Calculated properties

| compound | space group | case | method | result |
|---|---|---|---|---|
| Nd4FeOS6 | P63mc | - | r2SCAN and HSE06 | electronic permittivity 6.56; ionic permittivity 13.3; refractive index 2.56; birefringence 0.040; reflectance below the gap 0.192; electronic polarisability 39.4 Å³ per formula unit |
| ordered Mg$_{0.25}$Zn$_{0.75}$Se | No. 215 | Zn 2p XPS peak, reference: zinc, in space group 194 | DFT (r2SCAN) | binding energy from the valence band top 1021.04 eV; binding energy shift -0.76 eV; initial state part of the shift -1.96 eV; screening part of the shift 1.20 eV |